Q: What does r2SCAN ΔSCF on r2SCAN+rVV10 geometries give for a C atom (bonded to 3 H and C; one of 8 alike) of intact adsorbed Hf(OiPr)4 on OH-terminated m-HfO2(-111) (terminal OH: 2.3 nm⁻², bridging OH: 2.3 nm⁻²) (coverage = 0.57/nm2) (remark: not checked against measurements)?
A: The core-level C 1s binding-energy shift (relative to C bonded to 3 H and C in gaseous Hf(OiPr)4) is -0.65 eV, the initial-state part of the C 1s shift (relative to C bonded to 3 H and C in gaseous Hf(OiPr)4) is 0.39 eV and the final-state (screening) part of the C 1s shift (relative to C bonded to 3 H and C in gaseous Hf(OiPr)4) is -1.04 eV.

Task: estimate the PBEsol (partly with r2SCAN force constants) + T-matrix result for an As substitutional on B in c-BN (uncharged) (remark: not checked against measurements; from a small supercell, whose images affect the defect strongly).
Answer: lowest resonance frequency in phonon scattering from the phase shifts, including broad resonances 6.8 THz

Q: What does optB86b-vdW on r2SCAN geometries give for Zn migration by the vacancy mechanism in MoC [P-6m2] (on C's site, paired with a vacancy of C) (remark: not checked against measurements; activation energies built on it missed their lab check)?
A: The barrier to migration parallel to the (001) plane is 2.03 eV, the upper-bound activation energy for migration in three dimensions is 4.88 eV and the highest saddle-point energy for solute jumps, relative to the most stable solute–vacancy pair is 1.01 eV.

Q: What does HSE06 ΔSCF on r2SCAN geometries give for a Ga atom (neighbours O at 1.81, 1.82, 1.84 and 1.92 Å; nearest metal Ga at 2.91 Å; 2.51 Å from the defect) at interstitial H (charge +1; as a hydroxyl; nearest metals Ga at 2.5 Å, In at 2.6 Å, Ga at 2.7 Å, Ga at 2.8 Å and In at 3.2 Å) in amorphous In-Ga-O with In:Ga = 1:2 (remark: not checked against measurements; a learned potential made the glass; without the cell's charged background, about 0.2 eV higher per unit of positive charge)?
A: The Ga 2p core-level binding energy shift relative to the Ga average in the defect-free film is 0.39 eV.